Simulation summary

ZrSr₄N₄ (space group No. 2) | r²SCAN | elastic constant (C24): 9.4 GPa | elastic constant (C25): -3.6 GPa | elastic constant (C26): 0.4 GPa | elastic constant (C34): 13.7 GPa | elastic constant (C35): -11.7 GPa | elastic constant (C36): 8.7 GPa
ZnMgBaGe₂ (space group No. 119) | r²SCAN | elastic constant (C11): 108 GPa | elastic constant (C12): 25.2 GPa | elastic constant (C13): 33.8 GPa | elastic constant (C33): 80.1 GPa | elastic constant (C44): 46.0 GPa | elastic constant (C66): 37.6 GPa
Ag₂La₄C (space group No. 12) | r²SCAN | elastic constant (C44): 23.9 GPa | elastic constant (C55): 17.7 GPa | elastic constant (C66): 13.4 GPa | elastic constant (C15): 4.5 GPa | elastic constant (C25): -0.8 GPa | elastic constant (C35): -1.1 GPa
NiV₂O₁₀Se₂ (space group No. 2) | r²SCAN+U | elastic constant (C45): -1.4 GPa | elastic constant (C46): 6.9 GPa | elastic constant (C56): 0.2 GPa
Mn₄YBaP₄ (space group No. 123) | r²SCAN | elastic constant (C11): 150 GPa | elastic constant (C12): 36.8 GPa | elastic constant (C13): 34.4 GPa | elastic constant (C33): 76.7 GPa | elastic constant (C44): 39.1 GPa | elastic constant (C66): 51.2 GPa
tugtupite (AlBeNa₄Si₄O₁₂Cl) | r²SCAN | elastic constant (C16): -2.2 GPa
Au₂PtBa₄ (space group No. 12) | r²SCAN | elastic constant (C11): 36.6 GPa | elastic constant (C12): 15.7 GPa | elastic constant (C13): 18.1 GPa | elastic constant (C22): 39.2 GPa | elastic constant (C23): 20.5 GPa | elastic constant (C33): 31.2 GPa
Sn₂Mg₃CuS₈ (space group No. 44) | r²SCAN | elastic constant (C11): 93.7 GPa | elastic constant (C12): 46.9 GPa | elastic constant (C13): 53.6 GPa | elastic constant (C22): 118 GPa | elastic constant (C23): 63.9 GPa | elastic constant (C33): 90.6 GPa
Na3MgHP2O8 (space group P-1) | r²SCAN | elastic constant (C11): 133 GPa | elastic constant (C12): 52.3 GPa | elastic constant (C13): 52.7 GPa | elastic constant (C22): 154 GPa | elastic constant (C23): 36.4 GPa | elastic constant (C33): 150 GPa
InSr (space group No. 63) | r²SCAN | elastic constant (C11): 33.1 GPa | elastic constant (C12): 16.9 GPa | elastic constant (C13): 20.8 GPa | elastic constant (C22): 61.3 GPa | elastic constant (C23): 18.6 GPa | elastic constant (C33): 64.3 GPa
BiAg₇Se₆ (space group No. 146) | r²SCAN (remark: elastically unstable) | elastic constant (C11): 60.6 GPa | elastic constant (C12): 52.9 GPa | elastic constant (C13): 33.9 GPa | elastic constant (C33): 49.6 GPa | elastic constant (C44): -2.3 GPa | elastic constant (C14): 9.0 GPa
S (space group No. 5) | r²SCAN+rVV10 | elastic constant (C46): -0.2 GPa
V₃AgO₈ (space group No. 12) | r²SCAN (remark: elastically unstable) | elastic constant (C44): 11.8 GPa | elastic constant (C55): 36.3 GPa | elastic constant (C66): 20.4 GPa | elastic constant (C15): 27.1 GPa | elastic constant (C25): 13.1 GPa | elastic constant (C35): 19.5 GPa
TiHf₂C₃ (space group No. 164) | r²SCAN | elastic constant (C11): 499 GPa | elastic constant (C12): 120 GPa | elastic constant (C13): 124 GPa | elastic constant (C33): 492 GPa | elastic constant (C44): 192 GPa | elastic constant (C14): 3.7 GPa
IrRhFe₄ (space group No. 12) | r²SCAN | elastic constant (C44): 123 GPa | elastic constant (C55): 108 GPa | elastic constant (C66): 130 GPa | elastic constant (C15): -34.5 GPa | elastic constant (C25): 2.7 GPa | elastic constant (C35): 28.6 GPa
Li₃YB₂O₆ (space group No. 14) | r²SCAN | elastic constant (C44): 45.4 GPa | elastic constant (C55): 54.6 GPa | elastic constant (C66): 44.3 GPa | elastic constant (C15): -7.8 GPa | elastic constant (C25): -1.5 GPa | elastic constant (C35): -4.7 GPa